r2SCAN run on EuGaSn (P63/mmc) finished: Eu-projected mean phonon frequency = 84 cm^-1, Ga-projected mean phonon frequency = 141 cm^-1, Sn-projected mean phonon frequency = 110 cm^-1
r2SCAN run on Pd3(AsO4)2 (P-1), 300 K finished: median group velocity vg of the heat carriers in the direction of maximum thermal conductivity = 2.5 km/s, median phonon lifetime (heat-carrying modes, κ_max direction) = 22 ps
r2SCAN and r2SCAN+rVV10 run on W2SeS3 (P-6m2) finished: largest linear electro-optic coefficient = 0.08 pm/V, (n³r)_max = 4.27 pm/V, maximum n³r/ε with ε along the applied field = 0.32 pm/V
r2SCAN run on NbP2S8 (P-4n2) finished: frequency of the highest polar LO mode = 655 cm^-1